compound; case; method; remark; result
tetragonal (P42/nmc) Hf0.5Zr0.5O2 with La on 6.25% of the cation sites, Al on 6.25% of the cation sites and compensating vacancies on 3.12% of the O sites; stress-free, one quasi-random Hf14Zr14La2Al2O62 cell; r2SCAN+rVV10; "not checked against measurements; the tetragonal cell is distorted, and is tetragonal only on average"; "Hill average of the bulk modulus, KH 205 GPa; G_VRH 68 GPa"
isolated neutral F–Co diatomic system; lowest-energy state found, with respect to the isolated atoms; scalar-relativistic MP2; not checked against measurements; "pair potential V(r) at r = 0.4 Å 951.6 eV; pair potential V(r) at r = 0.45 Å 658.4 eV; pair potential V(r) at r = 0.5 Å 463.7 eV; pair potential V(r) at r = 0.6 Å 244.4 eV; pair potential V(r) at r = 0.7 Å 138.4 eV; pair potential V(r) at r = 0.8 Å 82.12 eV"